First-principles data

Task: estimate the PBE0@PBE result for the (110) surface plane of hawleyite (CdS) (18.8-Å-thick slab).
Answer: ionization energy 7.02 eV
As measured, CdS (phase not stated) has an ionisation energy of 6.7 eV (single crystal, (110) face, 1x1 surface).

Q: What does vdW-DF-cx give for the (111) surface plane of LiGa3 [#221] (4.6-Å-thick slab)?
A: The work function is 3.89 eV.

Task: estimate the WC result for the (0001) surface plane of SiGe [#166] (H-terminated 19.2 Å slab).
Answer: electron affinity 3.67 eV

Task: estimate the PBE+D3(BJ) result for an atomically thin sheet of MgPb3I8 [#10] (N = 2 layers).
Answer: hole mass (harmonic mean over directions) 1.521 m_e